With r2SCAN+rVV10//rev-vdW-DF2, we obtain for the splitting of surface-bound (CH3)3CNH2 into surface-bound CH3C(CH2)(CH3)NH2 and one hydrogen adatom on ruthenium (0001) precovered with methylcyclopentadienyl at an areal density of 1.9 nm⁻² (supercell area of 1.59 nm²) (remark: the same calculation in rev-vdW-DF2 missed its lab check on clean surfaces' barriers; any barrier to entering the layer is left out) an energy of the transition state relative to the gas-phase reactant of -0.57 eV.